Calculated properties

With HSE06 hybrid DFT, we obtain for a near-interfacial (V_O + S) defect in the a-Al2O3/bixbyite In2O3(001) heterostructure (in bixbyite In2O3, 0.0 Å from interface 1) (remark: one site in one model; not checked against measurements) a passivation reaction energy (negative if exothermic) exchanging atoms with orthorhombic S8 (Fermi level at mid-gap of bixbyite In2O3) of -0.09 eV and a passivation reaction energy (negative if exothermic) from H2S, releasing H2 (Fermi level at mid-gap of bixbyite In2O3) of 0.34 eV. With RPBE//rev-vdW-DF2, we obtain for the reaction CH3NH2* → CH3* + NH2* on Si-terminated HfSi(210) (axes b < c < a) (remark: not checked against measurements) a reaction energy with each species adsorbed separately of 0.49 eV. Calculations on the gas-phase dissociation AlOF → AlO + F with B2GP-PLYP-D3(BJ)//ωB97X-D3(BJ) (remark: not checked against measurements) yield a bond dissociation energy at 0 K of 6.07 eV. With LDA on r2SCAN geometries, we obtain for slip by 1/3[-1-123] on (11-22) in InP in P63mc (between atomic planes 1.33 Å apart) (remark: not checked against measurements) a γ_usf, relaxed parallel as well as perpendicular to the slip plane of 1547 mJ/m². Calculations on a surface O atom (bonded to 5 Al; 2.1 Å below the adsorbate-free surface's top heavy atom) beside reacted trisilylamine (split into H8NSi3 (on Al and O) and H (on Al)) on bare α-Al2O3(0001) (coverage 0.73 per nm²) with HSE06 ΔSCF on r2SCAN+rVV10 geometries (remark: its lab check passed, but had no case like this; other products may be lower) yield a binding energy Eb of the oxygen 1s level with respect to the vacuum level of the surface without adsorbates (calibrated to one measured line) of 535.75 eV and an EB(O 1s) − EB(substrate O 1s) of 0.51 eV. Calculations on a surface Ru atom (bonded to H, O and 9 Ru; 1.1 Å below the adsorbate-free surface's top heavy atom; one of 2 alike) beside the adsorbed product of the step N2H4 → NHNH2* + H* (N2H4 dissociates at a bond to H) on Ru(0001) with one hcp-bound O atom per four top-layer Ru atoms (2×2 periodicity) (θ = 0.99 nm⁻²) with r2SCAN on r2SCAN+rVV10 geometries (remark: the product may have lower forms) yield a Bader charge on Ru in the ground state of 0.27 e and an atoms-in-molecules (AIM) charge on Ru with the core vacancy present and its charge counted of -0.05 e. With rev-vdW-DF2//r2SCAN+rVV10, we obtain for the reaction SiH2(g) + Cl* → SiH2Cl* (insertion in a surface bond) at a surface Ge atom next to Si on Cl-terminated Si(001)-(2×1) (in-plane supercell area 2.36 nm²) (remark: not checked against measurements; a higher saddle may lie on the way; a lower path may exist) an activation energy from the adsorbed state of 1.08 eV and an energy barrier of the reverse step of 2.25 eV. With RPBE-D3(0) on r2SCAN+rVV10 geometries, we obtain for a single oxygen atom on a perfect, unsupported monolayer of hexagonal BN (remark: barely checked against measurements) an Eb (most stable site, vs. free atom, positive when bound) of 1.60 eV and an energy relative to ½ O2 (at its deepest site) of 1.28 eV. Calculations on the reaction CH3NCH2* → CH3NCH* + H* on Si-terminated ZrSi2(021) (axes c < a < b) with harmonic transition-state theory on RPBE//rev-vdW-DF2 yield a log10(k1/s⁻¹), forward step, T = 200 °C of 5.7, a log10(k1/s⁻¹), forward step, T = 300 °C of 7.0, a log10(k1/s⁻¹), forward step, T = 400 °C of 8.0, a log10 kb (s⁻¹ per site, unit coverages) at 300 °C of 1.9 and a log10 of the fraction of gas-phase collisions with the surface that lead to reaction at 300 °C of -4.7. With r2SCAN+rVV10, we obtain for the reaction [C2H3O2]* + MoCl5 → Cl* + [C2H3O2]MoCl4* at a full inhibitor layer of acetic acid (bound by AcOH + OH* → C2H3O2* + H2O; 4.5 per nm²), less one molecule per cell, on m-ZrO2(-111) hydroxylated with 4.5 bridging OH nm⁻² (in-plane cell area 1.33 nm²) (remark: not checked against measurements; in the adsorbed product the ligand only bridges to the surface) a reaction energy to the adsorbed products, relative to the separated reactants of -1.14 eV. With r2SCAN molecular dynamics, we obtain for one impact of a neutral 5 eV O atom on bare (-111)-oriented monoclinic HfO2 surface (incident along the normal, on a line that passes 0.80 Å from O 1.2 Å below the top and 1.59 Å from Hf 1.2 Å below the top, slab at 0 K) (remark: the total energy wasn't well conserved; one trajectory, not a mean) a largest kinetic energy acquired by a recoiling O atom of the target of 2.19 eV and a largest kinetic energy acquired by a recoiling Hf atom of the target of 0.74 eV. Calculations on Mo on Al's site (1.9 Å into the amorphous Al2O3 from the electrode's outer plane; nearest its centre are Mo at 0.0 Å, O at 2.0 Å and O at 2.1 Å) in a stack of amorphous Al2O3 sandwiched between Mo(110) electrodes with 6.2 additional O atoms/nm² with PBEsol on r2SCAN geometries (remark: atoms' shifts narrowly missed their lab check; one small model of the interface; the stack has a lower, rebuilt form; includes a wider rearrangement of the stack) yield a defect-induced O 1s XPS binding energy shift in the initial-state approximation for the one atom of the higher-valued of 2 types located 3.4 Å from the center of the defect of -0.21 eV, a defect-induced O 1s core-level binding-energy shift without final-state effects, for an individual atom 3.5 Å from the defect centre of -0.13 eV and a defect-induced Al 2p core-level binding-energy shift without final-state effects, for an individual atom 3.6 Å from the defect centre of -0.44 eV.